Simulation summary

compound & case & functional & remark & result \\
\hline
conversion of the ring species cyclo[CH(O)CH$_2$CHCHCHCH$_2$CH$_2$CH]* to cyclo[CH$_2$CH$_2$CHCHCH$_2$CHCHCH]* with release of O* onto Cu(111) & - & harmonic transition-state theory on RPBE//rev-vdW-DF2 & - & log₁₀ of the forward rate constant k$_f$ (s⁻¹) at 200 °C 4.8; log₁₀ of the forward rate constant k$_f$ (s⁻¹) at 300 °C 6.3; log₁₀ of the forward rate constant k$_f$ (s⁻¹) at 400 °C 7.4; common logarithm of the rate constant of the back reaction in s⁻¹ per site, at 300 °C and unit coverages -0.6 \\
elementary step Al(CH$_3$)F* + * → AlF* + CH$_3$* on Mo(111) & - & harmonic transition-state theory on RPBE//rev-vdW-DF2 & - & log₁₀ of the forward rate constant k$_f$ (s⁻¹) at 200 °C 9.4; log₁₀ of the forward rate constant k$_f$ (s⁻¹) at 300 °C 10.2; log₁₀ of the forward rate constant k$_f$ (s⁻¹) at 400 °C 10.8; common logarithm of the rate constant of the back reaction in s⁻¹ per site, at 300 °C and unit coverages 10.7 \\
the reaction RuCp2* + O* → Ru(Cp)* + cyclo[CH(O)CHCHCHCH]* on Ru(0001) precovered with 5.0 O per nm² & 1.59 nm² cell & harmonic transition-state theory on rev-vdW-DF2 & this method missed its lab check on clean surfaces' barriers; a lower path, on which other bonds change too, may exist; the barrier may be too low, as DFT didn't follow the whole path; only an estimate, as no saddle converged; may be too fast, as any rise to the separated fragments isn't counted & log10(k$_f$/s⁻¹) at 200 °C, per site at unit coverages -7.3; log10(k$_f$/s⁻¹) at 300 °C, per site at unit coverages -3.7; log10(k$_f$/s⁻¹) at 400 °C, per site at unit coverages -1.3 \\
the reaction CHC* → CH* + C* on Al/Ir-terminated IrAl(110) & - & harmonic transition-state theory on RPBE//rev-vdW-DF2 & - & log₁₀ of the forward rate constant k$_f$ (s⁻¹) at 200 °C -11.1; log₁₀ of the forward rate constant k$_f$ (s⁻¹) at 300 °C -6.9; log₁₀ of the forward rate constant k$_f$ (s⁻¹) at 400 °C -3.9; common logarithm of the rate constant of the back reaction in s⁻¹ per site, at 300 °C and unit coverages 1.9 \\
*SiH$_3$N(C(CH$_3$)(NCH$_3$))(CH$_3$) dissociation to *Me-amd + *SiH$_3$ on the Si termination of RhSi(011) (MnP-type cell with b < a < c) & Me-amd: N,N'-dimethylacetamidinate & harmonic transition-state theory on r2SCAN+rVV10//rev-vdW-DF2 & the same calculation in rev-vdW-DF2 missed its lab check on barriers; a lower path, on which other bonds change too, may exist; it probably has a faster way to split; only an estimate, as no saddle converged & log₁₀ of the forward rate constant k$_f$ (s⁻¹) at 200 °C 6.7; log₁₀ of the forward rate constant k$_f$ (s⁻¹) at 300 °C 7.7; log₁₀ of the forward rate constant k$_f$ (s⁻¹) at 400 °C 8.5; common logarithm of the rate constant of the back reaction in s⁻¹ per site, at 300 °C and unit coverages -2.6; reactive sticking coefficient at 300 °C (log10) 0.0 \\
HCHO* dissociation to HCO* and H* on NiSi(010) with mixed Ni/Si termination (indexed with b < a < c) & - & harmonic transition-state theory on RPBE//rev-vdW-DF2 & - & log₁₀ of the forward rate constant k$_f$ (s⁻¹) at 200 °C 3.5; log₁₀ of the forward rate constant k$_f$ (s⁻¹) at 300 °C 5.1; log₁₀ of the forward rate constant k$_f$ (s⁻¹) at 400 °C 6.3; common logarithm of the rate constant of the back reaction in s⁻¹ per site, at 300 °C and unit coverages 8.1; reactive sticking coefficient at 300 °C (log10) 0.0 \\
the reaction SiF3* → SiF2* + F* on Ir(211) & - & harmonic transition-state theory on rev-vdW-DF2 & this method missed its lab check on barriers & log₁₀ of the forward rate constant k$_f$ (s⁻¹) at 200 °C 1.7; log₁₀ of the forward rate constant k$_f$ (s⁻¹) at 300 °C 3.6; log₁₀ of the forward rate constant k$_f$ (s⁻¹) at 400 °C 4.9; common logarithm of the rate constant of the back reaction in s⁻¹ per site, at 300 °C and unit coverages 7.2 \\
reaction CH$_3$C(C)CCH$_3$* → CH$_3$C(C)CCH$_2$* + H* on Ru/Si-terminated CsCl-type RuSi(110) & - & harmonic transition-state theory on RPBE//rev-vdW-DF2 & - & log₁₀ of the forward rate constant k$_f$ (s⁻¹) at 200 °C 3.9; log₁₀ of the forward rate constant k$_f$ (s⁻¹) at 300 °C 5.4; log₁₀ of the forward rate constant k$_f$ (s⁻¹) at 400 °C 6.5; common logarithm of the rate constant of the back reaction in s⁻¹ per site, at 300 °C and unit coverages 9.1 \\
loss of chlorine from Al(N(CH$_3$)$_2$)3Cl* to form Al(N(CH$_3$)$_2$)3* and Cl* on aluminum-terminated RuAl(100) & - & harmonic transition-state theory on RPBE//rev-vdW-DF2 & - & log₁₀ of the forward rate constant k$_f$ (s⁻¹) at 200 °C 6.2; log₁₀ of the forward rate constant k$_f$ (s⁻¹) at 300 °C 7.4; log₁₀ of the forward rate constant k$_f$ (s⁻¹) at 400 °C 8.3; common logarithm of the rate constant of the back reaction in s⁻¹ per site, at 300 °C and unit coverages 3.5 \\
the reaction cyclo[CCH(O)CH2CH2CCHCH2CH2]* → cyclo[CCH(O)CH2CH2CCHCH2CH]* + H* on Rh(211) & - & harmonic transition-state theory on optB88-vdW//rev-vdW-DF2 & the same calculation in rev-vdW-DF2 missed its lab check on barriers & log₁₀ of the forward rate constant k$_f$ (s⁻¹) at 200 °C 11.0; log₁₀ of the forward rate constant k$_f$ (s⁻¹) at 300 °C 11.4; log₁₀ of the forward rate constant k$_f$ (s⁻¹) at 400 °C 11.7; common logarithm of the rate constant of the back reaction in s⁻¹ per site, at 300 °C and unit coverages 5.8 \\
CH$_3$CO* dissociation to CH$_3$C* + O* at the (110) surface of tungsten & - & harmonic transition-state theory on optB88-vdW//rev-vdW-DF2 & the same calculation in rev-vdW-DF2 missed its lab check on barriers & log₁₀ of the forward rate constant k$_f$ (s⁻¹) at 200 °C 12.1; log₁₀ of the forward rate constant k$_f$ (s⁻¹) at 300 °C 12.3; log₁₀ of the forward rate constant k$_f$ (s⁻¹) at 400 °C 12.4; common logarithm of the rate constant of the back reaction in s⁻¹ per site, at 300 °C and unit coverages -4.5 \\
SiBr$_2$Cl* → SiBrCl* + Br* on the Si-terminated (10$\bar{1}$1) surface of hexagonal MoSi$_2$ & - & harmonic transition-state theory on rev-vdW-DF2 & this method missed its lab check on barriers; the surface itself rearranges & log₁₀ of the forward rate constant k$_f$ (s⁻¹) at 200 °C 11.5; log₁₀ of the forward rate constant k$_f$ (s⁻¹) at 300 °C 11.7; log₁₀ of the forward rate constant k$_f$ (s⁻¹) at 400 °C 11.9; common logarithm of the rate constant of the back reaction in s⁻¹ per site, at 300 °C and unit coverages 3.6 \\